Simulation summary

cubic Tb4MgGa6Al6 (Im-3m)
functional: r²SCAN, quasi-harmonic to first order
r2SCAN-calculated average linear thermal expansivity at room temperature: 14.8 ppm/°C
mean αL (r²SCAN, 300–1000 K): 15.6 ppm/°C
r2SCAN Grüneisen parameter γ at room temperature: 1.64
constant-volume thermal pressure coefficient at room temperature from the r2SCAN functional: 3.32 MPa/K

orthorhombic Mn2GeAs3 (Imm2)
functional: r²SCAN, quasi-harmonic to first order
r2SCAN-calculated average linear thermal expansivity at room temperature: 2.9 ppm/°C
mean αL (r²SCAN, 300–1000 K): 3.5 ppm/°C
r2SCAN Grüneisen parameter γ at room temperature: 0.30
constant-volume thermal pressure coefficient at room temperature from the r2SCAN functional: 0.50 MPa/K

rhombohedral Fe4CoGa2 (R-3m)
functional: r²SCAN, quasi-harmonic to first order
r2SCAN-calculated average linear thermal expansivity at room temperature: 15.0 ppm/°C
mean αL (r²SCAN, 300–1000 K): 15.9 ppm/°C
r2SCAN Grüneisen parameter γ at room temperature: 2.07
constant-volume thermal pressure coefficient at room temperature from the r2SCAN functional: 6.64 MPa/K

orthorhombic Ti3O3N2 (Cmcm)
functional: r²SCAN, quasi-harmonic to first order
r2SCAN-calculated average linear thermal expansivity at room temperature: 6.3 ppm/°C
mean αL (r²SCAN, 300–1000 K): 7.7 ppm/°C
r2SCAN Grüneisen parameter γ at room temperature: 1.37
constant-volume thermal pressure coefficient at room temperature from the r2SCAN functional: 3.58 MPa/K

cubic K6Mg3As4S12 (I-43d)
functional: r²SCAN, quasi-harmonic to first order
r2SCAN-calculated average linear thermal expansivity at room temperature: 11.3 ppm/°C
mean αL (r²SCAN, 300–1000 K): 12.2 ppm/°C
r2SCAN Grüneisen parameter γ at room temperature: 0.41
constant-volume thermal pressure coefficient at room temperature from the r2SCAN functional: 0.54 MPa/K

tetragonal La3Si6N11 (P4bm)
functional: r²SCAN, quasi-harmonic to first order
r2SCAN-calculated average linear thermal expansivity at room temperature: 3.2 ppm/°C
mean αL (r²SCAN, 300–1000 K): 4.5 ppm/°C
r2SCAN Grüneisen parameter γ at room temperature: 0.74
constant-volume thermal pressure coefficient at room temperature from the r2SCAN functional: 1.53 MPa/K

rock-salt NaF
functional: r²SCAN, quasi-harmonic to first order
r2SCAN-calculated average linear thermal expansivity at room temperature: 30.5 ppm/°C
r2SCAN Grüneisen parameter γ at room temperature: 1.54
constant-volume thermal pressure coefficient at room temperature from the r2SCAN functional: 4.66 MPa/K
experiment: linear thermal expansion coefficient = 33.5 10⁻⁶/K (cubic, single crystal), Grüneisen parameter = 1.51 (NaCl structure, from thermal data)

cubic Rb6CaF8 (Fm-3m)
functional: r²SCAN, quasi-harmonic to first order
r2SCAN-calculated average linear thermal expansivity at room temperature: 28.1 ppm/°C
r2SCAN Grüneisen parameter γ at room temperature: 1.38
constant-volume thermal pressure coefficient at room temperature from the r2SCAN functional: 2.33 MPa/K

Lu4Zr3O12 (P-1)
functional: r²SCAN, quasi-harmonic to first order
r2SCAN-calculated average linear thermal expansivity at room temperature: 6.1 ppm/°C
mean αL (r²SCAN, 300–1000 K): 7.3 ppm/°C
r2SCAN Grüneisen parameter γ at room temperature: 1.23
constant-volume thermal pressure coefficient at room temperature from the r2SCAN functional: 3.14 MPa/K

orthorhombic NiZn2 (Cmmm)
functional: r²SCAN, quasi-harmonic to first order
r2SCAN-calculated average linear thermal expansivity at room temperature: 16.4 ppm/°C
mean αL (r²SCAN, 300–1000 K): 17.1 ppm/°C
r2SCAN Grüneisen parameter γ at room temperature: 2.12
constant-volume thermal pressure coefficient at room temperature from the r2SCAN functional: 6.84 MPa/K

Ni2HgAl3 (R-3m)
functional: r²SCAN, quasi-harmonic to first order
r2SCAN-calculated average linear thermal expansivity at room temperature: 11.7 ppm/°C
mean αL (r²SCAN, 300–1000 K): 12.6 ppm/°C
r2SCAN Grüneisen parameter γ at room temperature: 1.59
constant-volume thermal pressure coefficient at room temperature from the r2SCAN functional: 3.91 MPa/K

tetragonal PaC2 (I4/mmm)
functional: r²SCAN, quasi-harmonic to first order
r2SCAN-calculated average linear thermal expansivity at room temperature: 7.5 ppm/°C
mean αL (r²SCAN, 300–1000 K): 8.5 ppm/°C
r2SCAN Grüneisen parameter γ at room temperature: 1.67
constant-volume thermal pressure coefficient at room temperature from the r2SCAN functional: 4.02 MPa/K